Relaxed structures from a DFT study of interstitial H at the (-111) twin boundary in monoclinic HfO2

They can include metastable forms and reference structures, such as a clean host or a free molecule. Learned potentials proposed many of the starting structures, and made any amorphous part.

A periodic cell (120 Hf and 240 O atoms), relaxed in r2SCAN:
360
Lattice="10.2331 -6.5272 0 9.9524 6.5272 0 3.0351 1.2752 31.4417" pbc="T T T"
O 6.111 -0.463 0.093
O 12.878 -0.448 0.083
O 9.359 6.08 0.06
O 4.272 2.624 0.319
O 10.988 2.635 0.305
O 7.657 -3.943 0.38
O 17.478 -1.754 0.491
O 4.002 -1.747 0.525
O 10.796 -1.699 0.632
Hf 4.191 0.417 0.58
Hf 10.924 0.405 0.586
Hf 17.657 0.42 0.586
Hf 6.013 -2.556 0.806
Hf 12.757 -2.543 0.822
Hf 9.249 3.965 0.782
Hf 9.549 -3.266 1.065
Hf 6.039 3.289 1.197
Hf 12.755 3.291 1.199
O 11.488 -4.115 1.313
Hf 1.018 0.376 1.308
Hf 7.74 0.366 1.297
Hf 14.475 0.375 1.297
O 7.958 2.415 1.274
O 14.674 2.411 1.287
O 7.964 -1.791 1.605
O 14.69 -1.785 1.635
O 11.173 4.74 1.636
O 9.274 -5.26 1.862
O 5.761 1.269 1.886
O 12.479 1.266 1.886
O 2.983 0.443 2.205
O 16.433 0.429 2.201
O 9.696 0.484 2.197
O 5.758 -2.102 2.843
O 8.972 4.426 2.837
O 12.503 -2.101 2.868
O 9.707 -2.938 3.221
O 6.202 3.595 3.231
O 12.926 3.594 3.233
O 0.78 0.168 3.471
O 7.509 0.158 3.462
O 14.238 0.166 3.468
Hf 7.715 -2.031 3.735
Hf 14.421 -2.021 3.771
Hf 10.914 4.509 3.761
O 7.527 -4.064 3.87
O 4.034 2.463 3.878
O 10.757 2.47 3.884
Hf 9.486 -4.957 4.011
Hf 5.981 1.544 4.031
Hf 12.704 1.546 4.031
Hf 2.737 0.907 4.201
Hf 9.462 0.908 4.197
Hf 16.195 0.906 4.198
Hf 11.212 -2.021 4.446
O 4.685 0.018 4.379
O 11.406 0.017 4.367
O 18.141 0.025 4.36
Hf 4.505 -2.015 4.456
Hf 7.721 4.523 4.454
O 11.46 -4.204 4.766
O 7.95 2.32 4.764
O 14.678 2.321 4.766
O 9.23 -1.116 4.963
O 15.963 -1.117 4.971
O 12.456 5.409 4.966
O 6.431 -1.917 5.342
O 9.641 4.62 5.349
O 13.149 -1.914 5.358
O 9.276 -4.523 6.012
O 5.772 2.007 6.02
O 12.5 2 6.021
O 2.968 1.184 6.388
O 9.697 1.186 6.39
O 16.426 1.182 6.387
O 10.973 -2.239 6.601
O 7.473 4.29 6.604
O 14.204 4.289 6.601
Hf 11.214 -4.431 6.909
Hf 7.712 2.098 6.912
Hf 14.44 2.095 6.912
O 7.521 0.062 7.026
O 14.25 0.061 7.032
O 10.746 6.588 7.031
Hf 2.741 -0.831 7.158
Hf 9.469 -0.83 7.157
Hf 16.197 -0.831 7.163
Hf 6.227 -1.494 7.343
Hf 12.95 -1.493 7.352
Hf 9.447 5.037 7.354
O 8.172 -2.383 7.485
O 14.9 -2.384 7.49
O 11.395 4.143 7.481
Hf 4.476 2.108 7.6
Hf 11.204 2.108 7.601
Hf 17.935 2.109 7.595
O 4.715 -0.085 7.906
O 11.443 -0.085 7.908
O 18.171 -0.084 7.909
O 12.722 -3.506 8.124
O 9.219 3.022 8.125
O 15.948 3.02 8.122
O 9.919 -4.327 8.49
O 6.416 2.199 8.493
O 13.144 2.202 8.493
O 2.544 -0.414 9.162
O 9.272 -0.412 9.161
O 16 -0.411 9.165
O 6.459 -1.204 9.545
O 9.682 5.324 9.548
O 13.186 -1.203 9.55
O 4.236 1.882 9.746
O 10.964 1.882 9.747
O 17.693 1.882 9.745
O 11.008 -2.342 10.139
Hf 4.467 -0.311 10.055
Hf 11.194 -0.31 10.058
Hf 17.922 -0.308 10.059
O 7.504 4.186 10.14
O 14.233 4.185 10.14
Hf 12.955 -3.229 10.313
Hf 9.45 3.298 10.314
Hf 16.179 3.299 10.311
Hf 9.712 -3.871 10.481
Hf 6.208 2.657 10.482
Hf 12.937 2.656 10.484
O 11.661 -4.789 10.633
O 8.157 1.739 10.635
O 14.886 1.739 10.634
Hf 7.999 -0.302 10.753
Hf 14.727 -0.301 10.757
Hf 11.225 6.226 10.755
O 8.18 -2.488 11.042
O 14.908 -2.488 11.043
O 11.403 4.039 11.043
O 5.986 0.611 11.282
O 12.714 0.612 11.286
O 19.443 0.611 11.284
O 3.208 -0.22 11.667
O 9.935 -0.221 11.668
O 16.664 -0.22 11.669
O 12.71 -2.78 12.314
O 9.205 3.749 12.314
O 15.934 3.749 12.312
O 9.928 -3.591 12.628
O 6.424 2.936 12.629
O 13.152 2.936 12.63
O 7.731 -0.537 12.878
O 14.459 -0.537 12.881
O 10.956 5.991 12.879
Hf 7.944 -2.698 13.213
Hf 14.672 -2.698 13.214
O 4.224 1.787 13.229
O 10.95 1.787 13.228
O 17.68 1.787 13.23
Hf 11.168 3.83 13.214
Hf 6.144 0.915 13.32
Hf 12.872 0.918 13.326
Hf 19.601 0.916 13.322
Hf 2.933 0.229 13.728
Hf 9.66 0.228 13.727
Hf 16.389 0.228 13.729
Hf 11.494 -2.74 13.939
Hf 7.989 3.787 13.94
Hf 14.719 3.787 13.938
O 4.94 -0.578 13.994
O 11.667 -0.578 13.992
O 18.397 -0.579 13.993
O 11.421 -4.949 14.197
O 7.915 1.577 14.197
O 14.647 1.578 14.195
O 9.559 -1.862 14.422
O 16.288 -1.862 14.422
O 12.784 4.667 14.421
O 6.674 -2.487 14.781
O 13.402 -2.487 14.781
O 9.898 4.041 14.781
O 3.079 1.07 15.588
O 9.807 1.069 15.587
O 16.536 1.069 15.589
O 5.833 2.082 15.824
O 12.562 2.075 15.814
O 19.291 2.078 15.821
O 11.438 -3.097 16.129
O 7.934 3.429 16.129
O 14.661 3.429 16.128
O 8.01 -0.802 16.261
O 14.74 -0.802 16.261
O 11.235 5.726 16.26
Hf 11.363 -5.255 16.414
Hf 7.858 1.271 16.413
Hf 14.588 1.271 16.413
Hf 9.482 -2.294 16.58
Hf 16.211 -2.295 16.581
Hf 12.707 4.234 16.579
Hf 6.18 -1.703 16.791
Hf 12.909 -1.702 16.791
Hf 9.405 4.825 16.791
O 4.191 -0.84 16.987
O 10.919 -0.84 16.987
O 17.648 -0.841 16.987
Hf 4.396 1.228 17.076
Hf 11.124 1.227 17.073
Hf 17.853 1.227 17.075
O 14.348 -3.114 17.378
O 10.846 3.412 17.374
O 17.573 3.413 17.376
O 6.309 0.337 17.617
O 13.039 0.337 17.616
O 19.768 0.337 17.617
O 12.592 -5.157 18.012
O 9.088 1.369 18.011
O 15.817 1.37 18.011
O 9.821 -2.859 18.557
O 6.316 3.669 18.557
O 13.046 3.668 18.555
O 12.616 -2.01 18.935
O 9.112 4.517 18.934
O 15.84 4.517 18.934
O 4.581 1.435 19.237
O 11.31 1.434 19.235
O 18.039 1.434 19.236
Hf 7.861 -2.906 19.508
Hf 14.589 -2.905 19.51
Hf 11.086 3.621 19.507
O 8.066 -0.858 19.57
O 14.796 -0.857 19.569
O 11.291 5.669 19.571
Hf 6.098 0.021 19.756
Hf 12.826 0.021 19.755
Hf 19.555 0.02 19.756
Hf 2.606 0.703 19.947
Hf 9.334 0.703 19.946
Hf 16.064 0.702 19.947
Hf 11.094 -2.921 20.166
O 7.375 1.569 20.151
O 14.104 1.569 20.151
O 20.832 1.568 20.152
Hf 7.589 3.607 20.165
Hf 14.318 3.606 20.164
O 10.855 -0.737 20.484
O 17.585 -0.738 20.485
O 14.081 5.79 20.484
O 13.074 -3.804 20.721
O 9.569 2.723 20.717
O 16.299 2.723 20.718
O 9.155 -2.98 21.076
O 15.884 -2.978 21.078
O 12.38 3.547 21.075
O 6.312 -0.46 21.746
O 13.041 -0.463 21.741
O 19.769 -0.462 21.745
O 9.106 0.399 22.119
O 15.84 0.396 22.118
O 12.334 6.923 22.12
O 11.329 -2.707 22.332
O 7.825 3.821 22.331
O 14.554 3.821 22.33
Hf 11.093 -0.519 22.634
Hf 17.822 -0.519 22.636
Hf 14.317 6.01 22.634
O 4.558 1.525 22.717
O 11.287 1.523 22.716
O 18.018 1.523 22.719
Hf 12.839 -4.112 22.902
Hf 9.331 2.416 22.897
Hf 16.062 2.416 22.898
Hf 9.361 -3.458 23.063
Hf 5.855 3.069 23.067
Hf 12.586 3.066 23.062
O 10.631 3.958 23.247
O 14.133 -2.568 23.251
Hf 7.597 -0.522 23.334
Hf 14.329 -0.526 23.329
O 17.356 3.961 23.25
Hf 10.824 5.999 23.33
O 7.361 1.664 23.638
O 14.095 1.662 23.633
O 20.825 1.661 23.634
O 9.58 -1.44 23.847
O 12.81 5.083 23.849
O 16.314 -1.443 23.851
O 5.648 -0.574 24.228
O 12.383 -0.579 24.217
O 19.111 -0.585 24.227
O 13.051 -4.594 24.895
O 9.533 1.935 24.885
O 16.268 1.927 24.886
O 12.353 2.754 25.243
O 19.077 2.755 25.244
O 5.616 2.762 25.252
O 7.829 -0.3 25.492
O 14.568 -0.312 25.481
O 11.064 6.216 25.482
O 11.318 -2.618 25.797
Hf 7.594 1.879 25.801
Hf 14.331 1.874 25.797
Hf 21.055 1.875 25.793
O 7.813 3.913 25.824
O 14.548 3.917 25.804
Hf 9.36 -1.75 26.016
Hf 16.086 -1.749 26.027
Hf 12.585 4.777 26.015
Hf 5.86 -1.061 26.213
Hf 12.6 -1.076 26.205
Hf 19.329 -1.069 26.212
O 10.628 -0.191 26.385
O 17.359 -0.191 26.405
Hf 10.836 1.85 26.44
Hf 17.564 1.857 26.448
O 13.842 6.343 26.425
Hf 4.093 1.882 26.476
O 14.117 -2.48 26.746
O 10.61 4.037 26.72
O 17.336 4.046 26.718
O 12.811 0.955 27.025
O 19.541 0.961 27.03
O 6.055 0.992 27.057
O 12.371 -4.713 27.407
O 8.876 1.813 27.404
O 15.609 1.819 27.406
O 12.842 4.08 27.941
O 9.61 -2.408 27.95
O 16.325 -2.415 27.968
O 12.37 -1.407 28.316
O 15.615 5.139 28.343
O 8.892 5.135 28.359
O 11.081 2.053 28.575
O 17.824 2.068 28.582
O 4.277 2.09 28.659
Hf 14.289 -2.242 28.934
Hf 10.796 4.198 28.877
Hf 17.528 4.257 28.872
O 11.009 6.275 28.897
O 7.764 -0.199 28.971
O 14.508 -0.205 28.968
Hf 12.52 0.644 29.163
Hf 5.789 0.662 29.18
Hf 19.252 0.661 29.171
Hf 22.649 1.087 29.333
Hf 9.209 1.245 29.376
Hf 15.962 1.252 29.38
Hf 14.078 4.172 29.536
Hf 10.817 -2.289 29.583
Hf 17.569 -2.319 29.551
O 10.685 -0.236 29.698
O 17.436 -0.234 29.683
O 13.926 6.244 29.702
O 13.997 2.036 29.829
O 7.258 2.056 29.825
O 20.825 2.061 29.828
O 9.368 3.367 30.131
O 16.099 3.38 30.116
O 12.846 -2.666 30.436
O 8.882 -2.093 30.362
O 15.639 -2.088 30.39
O 12.119 4.408 30.354
O 5.315 1.432 31.18
O 12.049 1.413 31.172
O 18.794 1.453 31.156

A periodic cell (1 H, 120 Hf and 240 O atoms, charge -1), relaxed in r2SCAN:
361
Lattice="10.2331 -6.5272 0 9.9524 6.5272 0 3.0351 1.2752 31.4417" pbc="T T T"
O 6.12 -0.476 0.095
O 12.849 -0.475 0.095
O 9.344 6.052 0.096
O 7.758 -3.915 0.324
O 4.253 2.613 0.322
O 10.982 2.613 0.323
O 4.01 -1.757 0.522
O 10.739 -1.757 0.521
O 17.468 -1.757 0.521
Hf 4.185 0.403 0.577
Hf 10.915 0.403 0.575
Hf 17.643 0.404 0.578
Hf 6.02 -2.564 0.789
Hf 12.749 -2.563 0.788
Hf 9.245 3.964 0.789
Hf 9.537 -3.256 1.186
Hf 6.033 3.272 1.185
Hf 12.76 3.272 1.189
O 11.458 -4.123 1.286
Hf 1.008 0.362 1.303
Hf 7.736 0.361 1.3
Hf 14.465 0.362 1.302
O 7.954 2.404 1.287
O 14.681 2.404 1.287
O 7.95 -1.799 1.632
O 14.68 -1.798 1.632
O 11.175 4.728 1.635
O 9.257 -5.273 1.885
O 5.752 1.254 1.881
O 12.48 1.254 1.883
O 2.969 0.442 2.202
O 9.699 0.44 2.198
O 16.427 0.443 2.202
O 5.744 -2.116 2.845
O 12.474 -2.115 2.841
O 8.969 4.414 2.844
O 9.695 -2.95 3.225
O 6.19 3.577 3.225
O 12.919 3.577 3.229
O 0.771 0.151 3.472
O 7.5 0.151 3.468
O 14.229 0.152 3.47
Hf 7.68 -2.036 3.757
Hf 14.412 -2.036 3.756
Hf 10.905 4.491 3.761
O 7.524 -4.075 3.879
O 4.017 2.452 3.876
O 10.747 2.451 3.875
Hf 9.473 -4.991 4.035
Hf 5.967 1.534 4.027
Hf 12.697 1.534 4.032
Hf 2.723 0.892 4.205
Hf 9.455 0.892 4.198
Hf 16.183 0.892 4.205
O 4.67 0.005 4.368
O 11.401 0.004 4.368
O 18.131 0.006 4.371
Hf 4.485 -2.026 4.458
Hf 11.215 -2.03 4.452
Hf 7.71 4.501 4.456
O 11.443 -4.218 4.767
O 7.941 2.309 4.761
O 14.671 2.309 4.766
O 9.223 -1.135 4.957
O 15.952 -1.135 4.957
O 12.446 5.392 4.962
O 6.408 -1.92 5.346
O 13.137 -1.923 5.342
O 9.631 4.602 5.348
O 9.264 -4.54 6.023
O 5.76 1.987 6.012
O 12.49 1.989 6.017
O 2.954 1.166 6.387
O 9.687 1.163 6.379
O 16.419 1.166 6.388
O 10.966 -2.253 6.598
O 7.462 4.276 6.601
O 14.19 4.273 6.604
Hf 11.194 -4.448 6.926
Hf 7.702 2.079 6.906
Hf 14.43 2.081 6.917
O 7.51 0.045 7.029
O 14.238 0.047 7.019
O 10.731 6.57 7.024
Hf 2.723 -0.846 7.17
Hf 9.459 -0.849 7.156
Hf 16.189 -0.843 7.167
Hf 12.94 -1.506 7.347
Hf 6.212 -1.512 7.356
Hf 9.433 5.016 7.361
O 8.159 -2.401 7.468
O 14.886 -2.399 7.47
O 11.382 4.124 7.472
Hf 4.461 2.096 7.596
Hf 11.192 2.091 7.601
Hf 17.927 2.092 7.616
O 4.701 -0.101 7.905
O 11.435 -0.098 7.9
O 18.168 -0.1 7.914
O 12.711 -3.518 8.113
O 9.207 2.997 8.112
O 15.94 3.001 8.122
O 9.907 -4.34 8.505
O 6.402 2.195 8.475
O 13.132 2.193 8.491
O 15.986 -0.423 9.148
O 2.516 -0.435 9.163
O 9.273 -0.444 9.151
O 6.454 -1.236 9.536
O 13.17 -1.217 9.532
O 9.678 5.287 9.538
O 4.224 1.87 9.732
O 10.955 1.866 9.741
O 17.682 1.86 9.755
Hf 4.433 -0.33 10.05
Hf 11.194 -0.336 10.06
Hf 17.931 -0.316 10.076
O 10.995 -2.367 10.16
O 7.498 4.17 10.15
O 14.225 4.171 10.155
Hf 12.935 -3.243 10.308
Hf 9.442 3.273 10.319
Hf 16.173 3.28 10.326
Hf 9.705 -3.932 10.544
Hf 6.201 2.64 10.466
Hf 12.921 2.637 10.493
O 11.664 -4.808 10.622
O 8.141 1.705 10.6
O 14.867 1.729 10.613
Hf 7.996 -0.337 10.734
Hf 14.706 -0.301 10.739
Hf 11.176 6.219 10.785
O 8.18 -2.519 11.049
O 14.904 -2.499 11.018
O 11.396 4.026 11.049
O 5.974 0.584 11.247
O 12.702 0.604 11.29
O 19.443 0.568 11.298
O 16.619 -0.208 11.628
O 3.192 -0.205 11.659
O 9.929 -0.227 11.652
O 12.708 -2.784 12.296
O 9.21 3.661 12.31
O 15.945 3.692 12.325
O 6.425 2.889 12.604
O 13.153 2.935 12.634
O 9.916 -3.629 12.664
O 7.729 -0.577 12.842
O 14.446 -0.546 12.867
O 10.954 5.961 12.897
Hf 7.963 -2.752 13.227
Hf 14.656 -2.684 13.174
O 10.954 1.773 13.23
Hf 11.163 3.812 13.214
Hf 6.169 0.845 13.27
O 17.687 1.744 13.275
O 4.246 1.784 13.288
Hf 12.873 0.923 13.371
Hf 19.601 0.847 13.577
Hf 2.919 0.201 13.714
Hf 9.672 0.198 13.704
Hf 16.384 0.188 13.686
O 18.285 -0.721 13.796
Hf 11.484 -2.765 13.935
O 4.933 -0.616 13.934
Hf 7.947 3.745 13.912
Hf 14.724 3.767 13.949
O 11.675 -0.594 13.964
O 11.528 -4.898 14.118
O 7.9 1.498 14.21
O 14.69 1.57 14.172
O 16.231 -1.933 14.432
O 9.562 -1.843 14.41
O 12.765 4.648 14.452
O 6.683 -2.472 14.787
O 13.413 -2.508 14.767
O 9.875 4.038 14.771
H 4.852 2.105 15.018
O 3.072 0.981 15.593
O 9.84 1.034 15.579
O 16.572 0.992 15.571
O 5.611 1.991 15.633
O 9.307 -4.308 15.743
O 12.603 1.953 15.713
O 11.454 -3.128 16.124
O 7.843 3.368 16.091
O 14.702 3.383 16.131
Hf 11.28 -5.343 16.303
O 8.036 -0.821 16.292
O 14.746 -0.822 16.253
Hf 7.957 1.241 16.421
Hf 14.633 1.243 16.391
Hf 9.511 -2.303 16.589
Hf 16.25 -2.215 16.618
Hf 12.733 4.174 16.606
Hf 9.457 4.939 16.642
O 11.406 5.654 16.592
Hf 6.211 -1.714 16.789
Hf 12.924 -1.747 16.785
O 4.254 -0.897 17.009
O 10.969 -0.862 16.977
O 17.681 -0.841 17.012
Hf 17.909 1.238 17.037
Hf 11.183 1.203 17.063
Hf 4.295 1.133 17.161
O 10.877 3.328 17.338
O 14.385 -3.144 17.379
O 17.589 3.398 17.387
O 13.082 0.331 17.626
O 6.321 0.421 17.577
O 19.797 0.444 17.686
O 12.617 -5.261 18.028
O 9.142 1.318 18.004
O 15.857 1.341 17.99
O 9.84 -2.86 18.566
O 13.074 3.64 18.569
O 6.342 3.652 18.558
O 12.642 -2.03 18.935
O 9.148 4.527 18.924
O 15.872 4.528 18.94
O 11.342 1.408 19.235
O 18.045 1.439 19.247
O 4.602 1.416 19.282
Hf 7.881 -2.918 19.51
Hf 14.614 -2.923 19.51
Hf 11.091 3.617 19.462
O 8.093 -0.859 19.566
O 14.829 -0.875 19.562
Hf 12.859 0.009 19.747
Hf 19.57 0.004 19.741
O 11.303 5.643 19.659
Hf 6.135 0.021 19.759
Hf 16.092 0.701 19.93
Hf 2.602 0.688 19.96
Hf 9.375 0.688 19.951
O 7.416 1.566 20.14
O 14.139 1.554 20.145
Hf 7.634 3.611 20.148
Hf 11.116 -2.936 20.168
O 20.853 1.564 20.185
Hf 14.335 3.601 20.174
O 10.885 -0.752 20.493
O 17.606 -0.746 20.482
O 14.1 5.772 20.499
O 13.097 -3.806 20.732
O 9.602 2.711 20.709
O 16.314 2.723 20.724
O 9.174 -2.978 21.085
O 15.916 -2.988 21.075
O 12.398 3.509 21.068
O 6.336 -0.454 21.744
O 13.067 -0.467 21.746
O 19.777 -0.444 21.765
O 9.133 0.387 22.119
O 15.863 0.39 22.12
O 12.36 6.92 22.153
O 11.351 -2.713 22.34
O 7.856 3.816 22.325
O 14.575 3.816 22.339
Hf 11.119 -0.529 22.633
Hf 17.845 -0.521 22.629
Hf 14.333 6.004 22.633
O 4.585 1.518 22.727
O 11.306 1.511 22.729
O 18.033 1.522 22.729
Hf 12.859 -4.116 22.901
Hf 9.355 2.409 22.891
Hf 16.08 2.408 22.896
Hf 12.602 3.062 23.048
Hf 9.381 -3.466 23.063
Hf 5.882 3.063 23.052
O 10.65 3.953 23.245
O 14.161 -2.574 23.251
Hf 7.622 -0.532 23.329
Hf 14.355 -0.532 23.326
O 17.377 3.956 23.253
Hf 10.837 5.997 23.329
O 7.388 1.657 23.633
O 14.113 1.655 23.634
O 20.839 1.66 23.645
O 16.338 -1.453 23.85
O 9.606 -1.449 23.852
O 12.83 5.069 23.852
O 5.676 -0.589 24.224
O 12.406 -0.593 24.225
O 19.124 -0.587 24.234
O 13.062 -4.595 24.896
O 9.557 1.932 24.888
O 16.285 1.928 24.891
O 5.643 2.749 25.25
O 12.369 2.748 25.251
O 19.095 2.752 25.253
O 7.859 -0.313 25.483
O 14.589 -0.314 25.482
O 11.083 6.214 25.485
O 11.338 -2.62 25.817
Hf 7.618 1.87 25.794
Hf 14.345 1.869 25.794
Hf 21.075 1.869 25.798
O 7.835 3.906 25.819
O 14.564 3.905 25.816
Hf 9.378 -1.755 26.014
Hf 16.107 -1.756 26.012
Hf 12.602 4.77 26.009
Hf 5.887 -1.073 26.204
Hf 12.618 -1.074 26.204
Hf 19.344 -1.073 26.207
O 10.647 -0.195 26.397
O 17.373 -0.196 26.404
O 13.871 6.331 26.397
Hf 4.125 1.852 26.453
Hf 10.852 1.853 26.45
Hf 17.578 1.852 26.453
O 14.133 -2.487 26.727
O 10.627 4.039 26.727
O 17.355 4.041 26.729
O 6.098 0.954 27.032
O 12.827 0.953 27.032
O 19.554 0.956 27.034
O 12.396 -4.718 27.412
O 8.89 1.808 27.409
O 15.618 1.809 27.41
O 9.625 -2.428 27.952
O 16.353 -2.429 27.952
O 12.849 4.099 27.951
O 12.404 -1.396 28.349
O 15.628 5.132 28.349
O 8.9 5.132 28.351
O 4.364 2.059 28.589
O 11.092 2.059 28.587
O 17.82 2.059 28.589
Hf 14.317 -2.285 28.886
Hf 10.813 4.242 28.886
Hf 17.54 4.242 28.886
O 7.796 -0.218 28.974
O 14.524 -0.218 28.973
O 11.02 6.31 28.974
Hf 5.805 0.644 29.167
Hf 12.533 0.644 29.166
Hf 19.262 0.644 29.168
Hf 9.232 1.236 29.378
Hf 15.96 1.236 29.377
Hf 22.689 1.236 29.379
Hf 10.854 -2.329 29.546
Hf 17.582 -2.33 29.545
Hf 14.077 4.198 29.545
O 10.702 -0.256 29.697
O 17.43 -0.256 29.699
O 13.926 6.271 29.698
O 7.277 2.039 29.832
O 14.005 2.039 29.831
O 20.735 2.039 29.833
O 12.881 -3.13 30.153
O 9.377 3.395 30.152
O 16.104 3.395 30.15
O 8.906 -2.128 30.372
O 15.635 -2.128 30.371
O 12.131 4.4 30.372
O 5.312 1.427 31.177
O 12.04 1.427 31.175
O 18.769 1.428 31.177
